formula	case	method	remark	result
single Cu adatom on a free-standing pristine 1H-WS2 monolayer	saddle-point geometry for through-sheet diffusion	r2SCAN+rVV10	-	distance from the sheet's mid-plane 0.00 Å; net atomic charge of Cu from Bader analysis 0.24 e; Hirshfeld moment on Cu 0.12 Bohr magnetons; total spin moment M_tot 1 Bohr magnetons; shortest Cu–W interatomic distance 2.21 Å; shortest Cu–S interatomic distance 2.38 Å
single Cu atom on freestanding pristine monolayer 1T-HfSe2	saddle-point geometry for through-sheet diffusion	r2SCAN+rVV10	-	distance from the sheet's mid-plane 0.41 Å; net atomic charge of Cu from Bader analysis 0.14 e; shortest Cu–Se interatomic distance 2.24 Å; shortest Cu–Hf interatomic distance 2.49 Å; sheet deformation energy 2.11 eV
one Fe atom on free-standing monolayer 1T-ZrS2 with two S vacancies, one in each face and as close as they can be	where it lands	r2SCAN+rVV10	this method missed its lab check	distance from the sheet's mid-plane 1.33 Å
single Re atom on free-standing graphene with a 3-atom vacancy cluster (trivacancy)	where the atom settles on the sheet	r2SCAN+rVV10	this method missed its lab check	distance from the sheet's mid-plane 0.28 Å
one Zn atom on free-standing monolayer 1H-NbS2 with two S vacancies, one in each face and as close as they can be	at the transition state for passing through	rev-vdW-DF2	-	distance from the sheet's mid-plane 0.11 Å; net atomic charge of Zn from Bader analysis -0.19 e; Hirshfeld moment on Zn 0.00 Bohr magnetons; total spin moment M_tot 0 Bohr magnetons; shortest Zn–Nb interatomic distance 2.49 Å; sheet deformation energy 1.35 eV
lone palladium (Pd) atom on free-standing pristine graphene, lattice stretched 6% in both in-plane directions	saddle-point geometry for through-sheet diffusion	r2SCAN+rVV10	-	distance from the sheet's mid-plane 0.79 Å; net atomic charge of Pd from Bader analysis 0.48 e; Hirshfeld moment on Pd 0.00 Bohr magnetons; total spin moment M_tot 0 Bohr magnetons; shortest Pd–C interatomic distance 1.91 Å; sheet deformation energy 8.78 eV
single Sb atom on freestanding 1H-WSe2 monolayer with an Se divacancy formed by removing the top and bottom Se atoms of one column	where the atom settles on the sheet	r2SCAN+rVV10	this method missed its lab check	distance from the sheet's mid-plane 2.20 Å
one Pt atom on free-standing graphene with a divacancy whose 4 rim atoms are replaced by N and O in turn	at the transition state for passing through	r2SCAN+rVV10	-	distance from the sheet's mid-plane 1.15 Å; net atomic charge of Pt from Bader analysis 0.40 e; shortest Pt–N interatomic distance 2.03 Å; sheet deformation energy 1.13 eV
one K atom on free-standing graphene with a divacancy rebuilt as three pentagons and three heptagons	where it lands	r2SCAN+rVV10	this method missed its lab check	distance from the sheet's mid-plane 2.47 Å
single Cr adatom on a free-standing pristine 1H-MoTe2 monolayer	where the atom settles on the sheet	r2SCAN+rVV10	this method missed its lab check	distance from the sheet's mid-plane 3.53 Å
single Cd adatom on a free-standing pristine 1H-TaS2 monolayer	where the atom settles on the sheet	rev-vdW-DF2	the same calculation in r2SCAN+rVV10 missed its lab check	distance from the sheet's mid-plane 3.61 Å
single Ru adatom on suspended graphene with one C vacancy, biaxially stretched by 6%	where the atom settles on the sheet	r2SCAN+rVV10	this method missed its lab check	distance from the sheet's mid-plane 0.90 Å
one Ga atom on defect-free freestanding single-layer GaSe	saddle-point geometry for through-sheet diffusion	r2SCAN+rVV10	-	distance from the sheet's mid-plane 2.94 Å; net atomic charge of Ga from Bader analysis 0.41 e; Hirshfeld moment on Ga 0.34 Bohr magnetons; total spin moment M_tot 1 Bohr magnetons; shortest Ga–Se interatomic distance 2.31 Å; d(Ga-Ga)_min 2.47 Å
single Co atom on free-standing monolayer 1H-WSe2 with a V_WSe6 vacancy complex (one W and its six Se neighbours missing)	where the atom settles on the sheet	r2SCAN+rVV10	this method missed its lab check	distance from the sheet's mid-plane 0.00 Å
one Ti atom on defect-free freestanding single-layer GaS	at the lowest-energy site	r2SCAN+rVV10	a lower state that displaces an atom of the sheet isn't counted	distance from the sheet's mid-plane 0.00 Å; net atomic charge of Ti from Bader analysis 1.04 e; Hirshfeld moment on Ti 1.32 Bohr magnetons; total spin moment M_tot 2 Bohr magnetons; shortest Ti–Ga interatomic distance 2.47 Å; shortest Ti–S interatomic distance 2.64 Å
single Ni atom on freestanding 1H-NbS2 monolayer with an S divacancy formed by removing the top and bottom S atoms of one column	where the atom settles on the sheet	rev-vdW-DF2	the same calculation in r2SCAN+rVV10 missed its lab check	distance from the sheet's mid-plane 1.23 Å
one Pt atom on free-standing monolayer 1H-MoS2 with a 21.8° tilt boundary of pentagons and heptagons, with Mo-Mo bonds	where it lands	r2SCAN+rVV10	this method missed its lab check	distance from the sheet's mid-plane 1.23 Å
one Ru adatom on 6% biaxially tensile-strained free-standing monolayer 1H-MoS2 with two S vacancies, one on each face, as near as they can be	at the lowest-energy site	r2SCAN+rVV10	-	distance from the sheet's mid-plane 0.62 Å; net atomic charge of Ru from Bader analysis -0.43 e; Hirshfeld moment on Ru 0.00 Bohr magnetons; total spin moment M_tot 0 Bohr magnetons; shortest Ru–Mo interatomic distance 2.36 Å
one Sb atom on free-standing monolayer 1T-TiS2 with two S vacancies, one in each face and as close as they can be	at the transition state for passing through	r2SCAN+rVV10	-	distance from the sheet's mid-plane 0.67 Å; net atomic charge of Sb from Bader analysis -0.22 e; shortest Sb–S interatomic distance 2.47 Å; shortest Sb–Ti interatomic distance 2.60 Å; sheet deformation energy 2.41 eV
one magnesium atom on an unsupported, defect-free hexagonal bilayer of SiO2	saddle-point geometry for through-sheet diffusion	r2SCAN+rVV10	-	distance from the sheet's mid-plane 1.88 Å; net atomic charge of Mg from Bader analysis 0.61 e; Hirshfeld moment on Mg 0.00 Bohr magnetons; total spin moment M_tot 0 Bohr magnetons; shortest Mg–O interatomic distance 2.67 Å; shortest Mg–Si interatomic distance 3.08 Å
one Al atom on free-standing monolayer 1H-MoS2 with three empty S columns about one ring	at the transition state for passing through	r2SCAN+rVV10	-	distance from the sheet's mid-plane 0.16 Å; net atomic charge of Al from Bader analysis 1.44 e; Hirshfeld moment on Al 0.06 Bohr magnetons; total spin moment M_tot 1 Bohr magnetons; shortest Al–Mo interatomic distance 2.34 Å; sheet deformation energy 2.00 eV
one Cs atom on free-standing graphene with a six-atom hole (one ring) whose 6 rim atoms are replaced by N	at the transition state for passing through	r2SCAN+rVV10	-	distance from the sheet's mid-plane 0.00 Å; net atomic charge of Cs from Bader analysis 0.86 e; Hirshfeld moment on Cs 0.00 Bohr magnetons; total spin moment M_tot 0 Bohr magnetons; shortest Cs–N interatomic distance 2.87 Å; sheet deformation energy 0.09 eV
one Mo atom on free-standing pristine graphene, at 2% biaxial tension	where it lands	r2SCAN+rVV10	this method missed its lab check	distance from the sheet's mid-plane 2.49 Å
Ta adatom on freestanding h-BN monolayer with one B vacancy and 3 O substituents on its rim	where the atom settles on the sheet	r2SCAN+rVV10	this method missed its lab check	distance from the sheet's mid-plane 1.57 Å
single Sr atom on free-standing monolayer 1H-MoS2 with a V_MoS6 vacancy complex (one Mo and its six S neighbours missing)	saddle-point geometry for through-sheet diffusion	r2SCAN+rVV10	-	distance from the sheet's mid-plane 0.00 Å; net atomic charge of Sr from Bader analysis 1.28 e; Hirshfeld moment on Sr 0.23 Bohr magnetons; total spin moment M_tot 4 Bohr magnetons; shortest Sr–Mo interatomic distance 3.09 Å; sheet deformation energy 0.15 eV
one He atom on free-standing pristine monolayer 1T-HfS2	at the physisorption minimum	r2SCAN+rVV10	-	distance from the midplane of the sheet 4.49 Å; net atomic charge of He from Bader analysis 0.00 e; minimum interatomic distance d_min between guest helium and the sheet's sulfur 3.68 Å; max. atomic displacement (sheet) 0.00 Å; net spin magnetic moment μ_s 0.00 Bohr magnetons
Bi adatom on a free-standing 1H-WSe2 monolayer with two neighbouring V_Se2 column vacancies, top and bottom Se missing in each	where the atom settles on the sheet	r2SCAN+rVV10	this method missed its lab check	distance from the sheet's mid-plane 2.26 Å
single Sn adatom on a free-standing pristine 1H-WS2 monolayer	saddle-point geometry for through-sheet diffusion	r2SCAN+rVV10	-	distance from the sheet's mid-plane 1.12 Å; net atomic charge of Sn from Bader analysis 0.92 e; Hirshfeld moment on Sn 0.00 Bohr magnetons; total spin moment M_tot 0 Bohr magnetons; shortest Sn–S interatomic distance 2.27 Å; shortest Sn–W interatomic distance 2.48 Å
Ru adatom on pristine freestanding monolayer h-BN	where the atom settles on the sheet	r2SCAN+rVV10	this method missed its lab check	distance from the sheet's mid-plane 1.80 Å
single Na atom on freestanding pristine monolayer 1T-HfSe2	where the atom settles on the sheet	r2SCAN+rVV10	this method missed its lab check	distance from the sheet's mid-plane 3.39 Å
single W atom on unsupported graphene with one V_C point defect	saddle-point geometry for through-sheet diffusion	r2SCAN+rVV10	-	distance from the sheet's mid-plane 0.41 Å; net atomic charge of W from Bader analysis 1.53 e; Hirshfeld moment on W 1.39 Bohr magnetons; total spin moment M_tot 2 Bohr magnetons; shortest W–C interatomic distance 1.85 Å; sheet deformation energy 3.71 eV
one Nb atom on defect-free freestanding single-layer InSe	at the lowest-energy site	r2SCAN+rVV10	a lower state that displaces an atom of the sheet isn't counted	distance from the sheet's mid-plane 0.00 Å; net atomic charge of Nb from Bader analysis 0.58 e; Hirshfeld moment on Nb 2.07 Bohr magnetons; total spin moment M_tot 3 Bohr magnetons; shortest Nb–In interatomic distance 2.73 Å; shortest Nb–Se interatomic distance 2.84 Å